Computed values

| Compound | Symmetry | Method | Result |
|---|---|---|---|
| RbK2ScI6 | R3 | r²SCAN+rVV10 | band centre from the valence band top (filled shells, I 5p) -0.97 eV |
| AgSbBr6 | P4_2/m | r²SCAN+rVV10 | band centre from the valence band top (filled shells, Br 4p) -2.07 eV |
| Tl4AtBr3 | Cmmm | r²SCAN+rVV10 | band centre from the valence band top (filled shells, Br 4p) -2.23 eV |
| RbTlSnTe2 | C2/m | r²SCAN+rVV10 | band centre from the valence band top (filled shells, Sn 5s) -6.43 eV; electrons per atom (filled shells, Sn 5p) 2.2; electrons per atom (filled shells, Te 5s) 1.8; band centre from the valence band top (filled shells, Te 5s) -10.74 eV; electrons per atom (filled shells, Te 5p) 4.5; band centre from the valence band top (filled shells, Te 5p) -2.02 eV |